Pb4Cd4S7Se (No. 8) by revTPSS (remark: doubtful: it includes the strain energy of another functional's geometry) → formation enthalpy -0.4 eV/atom
orthorhombic TiNiSi (Pnma), -2% biaxial strain in the (001) plane by DFT-PBEsol → maximum distance from Ni to its first-shell neighbors 2.854 Å, (001) out-of-plane strain 1.433 %
Al3PAs2 (No. 119), +2.25% axial strain along [100] at fixed cross-section by PET-MAD-S 1.6+D3(BJ) (machine-learned potential) → elastic strain energy 4.567 meV/atom, uniaxial stress (tension positive) 2.962 GPa
ordered Ge0.5Si0.5C (No. 156) by DFT-HSE06 → theoretical direct band gap 4.230 eV
Fe2CoAg (No. 47) by EAM (force field) → lowest q = 0 optical phonon frequency ν_opt (minus sign if imaginary) 102.6 cm⁻¹
Ga2AlP2As (No. 119) by DFT-PBEsol (remark: without LO-TO splitting) → ω_max(Γ) 430 cm⁻¹
MgCd2O3 (No. 36) by PBE+D3(BJ) (remark: doubtful: it includes the strain energy of another functional's geometry) → formation enthalpy -1.5 eV/atom
NbW3S8 (No. 187) by DFT (LDA) → density of states within about 0.4 eV of the Fermi energy 0.191 states/eV per atom
Mn3AgN (No. 115), (001) biaxial strain, ε_∥ = +2%, ε_⊥ = 0 by DFT-PBEsol → nearest-neighbor distance averaged over all atoms 2.097 Å, shortest Ag–neighbor distance in the first coordination shell 2.702 Å, maximum distance from Ag to its first-shell neighbors 2.820 Å
W6ZnSiS6 (P-6) by DFT-r2SCAN (remark: doubtful: it includes the strain energy of another functional's geometry) → formation enthalpy -0.1 eV/atom
Cu2InGaO4 (No. 164) by DFT (LDA) → m_e* 0.46 m_0
BiSbSe2I2 (No. 31) by PET-OMat-S+D3(BJ) (machine-learned potential) → bulk modulus K 21 GPa
IrNiCuAl (No. 99) by PW91 → density of states within about 0.2 eV of the Fermi energy 0.656 states/eV per atom, mean carrier speed at the Fermi energy 3.222 10⁵ m/s
GaAl5P2Sb4 (No. 8), +4.5% axial strain in the [010] direction by HSE06@PBE → theoretical direct band gap 0.820 eV
ordered W0.5Mo0.5Te2, 2D form by HSE06@PBE → IP 4.9 eV
MoSiC2 (P3m1), +2% biaxial strain in the (10-10) plane by DFT-r2SCAN → c lattice constant 5.654 Å, ρ 5.151 g/cc, nearest-neighbor distance averaged over all atoms 1.943 Å, shortest Si–neighbor distance in the first coordination shell 1.881 Å, maximum distance from Si to its first-shell neighbors 1.975 Å, (10-10) out-of-plane strain -1.292 %
TiGeO4 (No. 65), (100) biaxial strain, ε_∥ = +2%, ε_⊥ = 0 by rigid-ion Morse (force field) → elastic strain energy 14.49 meV/atom, average in-plane stress (σ_xx + σ_yy)/2 (tensile > 0) 11.12 GPa
PdSb (No. 216) by DFT-PBEsol → formation enthalpy 0.0 eV/atom
PtCo3GeSi3 (No. 6), biaxially strained by +1.2% in the (001) plane by DFT-r2SCAN → density of states at the Fermi energy 0.299 states/eV per atom, elastic strain energy 3.712 meV/atom, average in-plane stress (σ_xx + σ_yy)/2 (tensile > 0) 3.928 GPa
γ-GeTe (No. 62), [001], [010] shear strain component = +6.75% by DFT (LDA) (remark: doubtful) → elastic strain energy 28.50 meV/atom, τ 4.776 GPa
CdHgSSe (No. 160), +2.4% axial strain in the [0001] direction by HSEsol → theoretical band gap 0.6 eV
Al7Mo (No. 200) by EAM (force field) (remark: without LO-TO splitting) → ω_max(Γ) 335 cm⁻¹
AuNi3In4 (No. 156) by DFT-PBEsol → ρ 9.835 g/cc, nearest-neighbor distance averaged over all atoms 2.577 Å, unit-cell edge length a 3.201 Å, c lattice constant 15.84 Å, average nearest-neighbor distance at the 6-coordinate Ni site 2.518 Å
KTiOTe (No. 25) by DFT-PBE → formation enthalpy -1.4 eV/atom